Calculated properties

We ran r²SCAN+rVV10 on the band of the symmetric Al-N stretch of N bonded to two Al and two C (mixed with the motion of the slab's own bonds; one mode per cell) at the reacting site after the step SiMe3* → SiMe2* + Me* (earlier: SiMe3(NMe2) dissociates at its bond to NMe2) on bare Al(111) surface (1.1 nm² cell) (remark: the product may have lower forms) and found that its mean bond distance of the stretching bonds is 1.997 Å, its Cartesian spring constant between the bonded atoms along the internuclear axis is 5.7 eV/Å² and its weight of the assigned motion in the band is 20 %.

When the point defect Au_{Ti} in rutile TiO₂ (P4₂/mnm, no. 136) (net spin 1 μB at charge 0 and 0 μB at charge -1, in a metastable form at charge 0 and -1) is calculated with DD-r²SCAN + one-dimensional multiphonon theory with HSE06 coupling (remark: one charge is never the lowest (negative U); depends on the cell's size; the host also self-traps holes; a lower state was found; other routes probably dominate; depends on where the coupling is taken; such values missed their lab check badly, and real capture can be far faster), the hole capture cross-section σp at 300 K via direct multiphonon emission, defect charge q = -1 before capture is 4.4e-19 cm².

We ran r²SCAN on the recoil ejection of Cl from the surface of hydroxylated monoclinic HfO2(001), with 7.6 bridging OH per nm², then modified (OH replaced by Cl: 0.9 per nm²) (kick along the outward normal to the Cl atom, which has 2 Cl-Hf bonds to the surface and is outermost, 1.06 nm² cell at 0 K) (remark: not checked against measurements) and found that its energy cost of removing a neutral chlorine atom with all atomic positions fixed is 5.33 eV.

We ran PBEsol on r²SCAN+rVV10 geometries on a shorted metal-ferroelectric-metal structure of Pca2_1 Hf₀.₅Zr₀.₅O₂(001) with Ti-terminated TiN(111) as top and bottom electrodes (8 cation planes thick, ordered alloy, rock-salt TiN strained to fit the film, abrupt single-domain model, polarization counted from cubic fluorite, with 1 O removed for each outermost cation at its top interface, polarized toward the top interface) (remark: the same calculation in HSE06 missed its lab check; a band edge is near the Fermi level in r2SCAN+rVV10, so carriers may spill into the film; electrons in the film probably pin an interface's barrier) and found that its n-type SBH (polarization into the interface) is 0.15 eV.

When O on N's site next to interstitial O in β-Si3N4 (P63/m) (on the N site with 3 Si neighbours at a mean 1.73 Å, net spin 1 μB at charge 0 and 0 μB at charge -1) is calculated with r²SCAN (remark: this method missed its lab check), the (0/-) CTL above the VBM is 0.78 eV and the (0/-) CTL below the CBM is 4.20 eV.

We ran PBEsol (partly with r²SCAN force constants) + T-matrix and Boltzmann transport on the point defect Bᵢ in Ge (charge -1, no free-carrier scattering) (remark: the same calculation in r2SCAN missed its lab check on dopants that give free carriers; rough, as its electronic state depends on the k-points; the host's gap nearly or wholly closes in this functional; sensitive to a small gap between the defect's levels) and found that its defect concentration at which κ_latt(300 K) is 10% below its defect-free value is 6.1e+18 per cm³ and its defect concentration at which κ_latt(300 K) is 50% below its defect-free value is 1.1e+20 per cm³.

When an In atom (with a share of the trapped electrons; neighbours O at 2.05, 2.11 and 2.18 Å; nearest metal Zn at 2.73 Å; 1.8 Å from the defect) at an O vacancy (charge 0; the missing O was bonded to 1 In and 3 Zn; nearest metals Zn at 1.7 Å, In at 1.8 Å, Zn at 2.1 Å, Zn at 2.2 Å and Zn at 3.2 Å) in indium zinc oxide (amorphous, 1 In per 5 Zn) is calculated with r²SCAN ΔSCF (remark: not checked against measurements; a learned potential made the glass; includes a lasting rearrangement of the glass), the In 3d core-level binding energy shift relative to the In average in the defect-free film is 0.02 eV.

We ran TASK on r²SCAN geometries on α-Ga₂O₃ (R-3c) containing 2.6×10²¹ cm⁻³ substitutional Hf on Ga sites (6.25% site fraction) (periodic array of neutral dopants, at the undoped r2SCAN lattice, no spin-orbit coupling) (remark: not checked against measurements) and found that its electron Fermi energy (EF − Ec) from the unperturbed host band structure at the same carrier concentration is 1.726 eV and its rigid-band DOS at EF of the host at the same n-type carrier concentration is 3.1e+21 per eV per cm³.

When the pre-reactive complex for the oxidative addition reaction CoCl₂ + CH₄ → CoH(CH₃)Cl₂ in the gas phase (quartet) is calculated with ωB97X-D3(BJ), the C-H internuclear distance for the bond broken in going from reactants to products is 1.11 Å, the Mayer bond order of the C–H bond broken in the reaction is 0.93, the separation of the cobalt and carbon atoms between which the reaction forms a bond is 2.63 Å, the Mayer bond order of the Co–C bond formed in the reaction is 0.17, the separation of the cobalt and hydrogen atoms between which the reaction forms a bond is 2.24 Å and the Mayer bond order of the Co–H bond formed in the reaction is 0.07.

When Fe on Ga's site near the interface of amorphous Al2O3 on amorphous InGaZnO4 (0.4 Å into the amorphous InGaZnO4 from interface 2, at a site bonded to 5 O) is calculated with TASK (remark: one site in one model; shallow levels aren't counted), the preferred charge state for a Fermi level at the valence band top of amorphous InGaZnO₄ is 1 e and the stable charge q with the Fermi energy at the amorphous InGaZnO₄ conduction-band edge is 0.00 e.

When the reaction Ru(CH2CHCHCH2)(PhEt)* → Ru(CH2CHCHCH)(PhEt)* + H* on Ru(0001) precovered with 7.5 CO per nm² (1.59 nm² cell, PhEt: ethylbenzene) is calculated with RPBE//rev-vdW-DF2 (remark: an adsorbate's ring lies on the surface, and has nearly left its metal; an adsorbed state may be short-lived; the reactant is unbound in this method, so this means little), the activation energy (Ea) relative to the adsorbed reactant state is 0.38 eV.

When the reaction Ga* + F* + HNMe2(g) → Ga(NMe2)* + HF(g) at the added Ga atom (originally bonded to 6 F) on GaF₃(01-12) with one added GaF₃ unit (2.01 nm² cell) is calculated with ωB97M-V//r²SCAN+rVV10 (remark: not checked against measurements; a state may be metastable), the energy change on ligand uptake is -0.43 eV.

When AlH(CH₃) adsorbed on Al-terminated θ-CuAl₂(001) precovered with 2.2 dmap per nm² (1.83 nm² cell, dmap: 1-dimethylamino-2-propoxide) is calculated with optB88-vdW//rev-vdW-DF2 (remark: the same calculation in rev-vdW-DF2 missed its lab check on clean surfaces; the surface itself rearranges), the formation energy relative to Al(s) and CH₄(g) is -0.23 eV.

When N-site-doped InN (P63mc, [S]/([S]+[N]) = 6.25%, N_S = 2.0×10²¹ cm⁻³) (periodic array of neutral dopants, at the undoped r2SCAN lattice, no spin-orbit coupling) is calculated with LAK on r²SCAN geometries (remark: not checked against measurements), the number of free electrons per dopant atom is 1.

We ran r²SCAN on an In atom (with a share of the trapped electrons; neighbours O at 2.15, 2.23, 2.25 and 2.31 Å; nearest metal Ga at 2.74 Å; 1.59 Å from the defect) at an O vacancy (charge 0; the missing O was bonded to 1 In and 2 Ga; nearest metals In at 1.6 Å, Ga at 1.7 Å, Ga at 2.4 Å, Ga at 3.2 Å and Ga at 3.7 Å) in indium gallium oxide (amorphous, 1 In per 2 Ga) (remark: not checked against measurements; a learned potential made the glass; with the core hole its sign may differ) and found that its In 1s XPS binding energy shift (initial-state approximation) referenced to the mean of all In sites in the defect-free film is 0.34 eV and its In 1s binding energy shift in the initial-state approximation, relative to the same atom without the defect is -0.07 eV.

When v_{As}-B_{Ga} in GaAs (net spin 1 μB at charge 0 and 0 μB at charge -1, in a metastable form at charge 0) is calculated with DD-r²SCAN (remark: the same atoms are lower as another defect; a lower electronic state was found; the pair isn't bound at some charges; such values missed their lab check), the E_opt (vertical), electron photoionization to the conduction band from charge -1 is 0.81 eV and the vertical emission energy for recombination of a valence band hole with the defect in charge state -1 is 0.54 eV.